Within HSEsol, Cd₇Zn₂₄AlPTe₃₁ (R3m) is found to have a net spin moment of 0.0 μB per atom.

Within DFT (PBEsol), KCu₅Si₃ (Cmcm) is found to have a net spin moment of 0.0 μB per atom.

Within r2SCAN meta-GGA, NdMo₆As₂Te₆ (R-3) (remark: 4f moments left out) is found to have a net spin moment of 0.0 μB per atom.

Within r2SCAN meta-GGA, CeMoO₄Cl (C2/m) (remark: the magnetic order is undecided) is found to have a net spin moment of 0.0 μB per atom.

Pd₅PbBi (Cm) was studied in DFT-LDA, where its net spin moment equals 0.0 μB per atom.

PdCu₃Sb (P4/nmm) was studied in r2SCAN meta-GGA, where its net spin moment equals 0.0 μB per atom.

Within r2SCAN meta-GGA, MgAl₆SiAs₈ (P-42m) is found to have a net spin moment of 0.0 μB per atom.

Ti3Nb2WO14 (P21/m) was studied in r2SCAN+rVV10, where its net spin moment equals 0.0 μB per atom.

Zn₂InAsSe₂ (Pmn2₁) was studied in r2SCAN+rVV10, where its net spin moment equals 0.0 μB per atom.

La₂PtSi₂ (C2/m) was studied in r2SCAN meta-GGA, where its net spin moment equals 0.0 μB per atom.

Within r2SCAN meta-GGA, NiIrAs₂Se₂ (Pc) is found to have a net spin moment of 0.0 μB per atom.

Ce₆NbO₁₂ (R-3) was studied in r2SCAN meta-GGA (remark: the magnetic order is undecided), where its net spin moment equals 0.3 μB per atom.

Within r2SCAN meta-GGA, Pd₄Hg₅Sb (Cmmm) is found to have a net spin moment of 0.0 μB per atom.

Within r2SCANh, TiWO₅ (Pnma) is found to have a net spin moment of 0.0 μB per atom.

Gd7ScSi6O24 (R3) was studied in r2SCAN meta-GGA (remark: the magnetic order is undecided), where its net spin moment equals 0.2 μB per atom.

Within r2SCAN meta-GGA, InSi₂₃ (Pm-3n) is found to have a net spin moment of 0.0 μB per atom.